Calculated properties

SiO2 on InGaZnO4 (both amorphous, model 2), added F atom (bonded to 2 Zn at 2.07 to 2.13 Å with an angle of 142°; 4.1 Å into the amorphous InGaZnO4 from the interface) at C on O's site with added F (charge +5; 4.4 Å into the amorphous InGaZnO4 from the interface) in a stack by r2SCAN ΔSCF on HSE06 geometries (remark: atoms' shifts narrowly missed their lab check; one small model of the interface; includes a wider rearrangement of the stack; an unsure alignment; atoms move off their sites) -> F 1s core-level binding energy referenced to the a-InGaZnO4 VBM (calibrated against one experimental line) 683.32 eV
initially unpassivated ZrN(100) with fluorine adsorbed to an areal density of 4.8 atoms/nm², removal of one surface atom as ZrF(g), simulation cell with a 0.84 nm² cross-section parallel to the surface by r2SCAN+rVV10 (remark: not checked against measurements; an upper bound) -> lowest removal energy found among the sites, with any ligands supplied by the surface 8.19 eV